Calculated properties

Lu-Rh-Sn compound LuRhSn (space group #157) by r2SCAN meta-GGA -> a-axis lattice constant 7.540 angstrom, unit cell dimension c 3.659 angstrom
Y4Zr3O12 (space group P-1), V substituting for Zr (site 2 of 2), 1 in 6 by HSE06 hybrid DFT -> a-axis lattice constant 6.247 angstrom, unit-cell parameter b 6.337 angstrom, unit cell dimension c 6.523 angstrom, average distance from the dopant site to its 6 nearest neighbors 1.994 angstrom, lattice volume change on a per-atom basis -1.360 %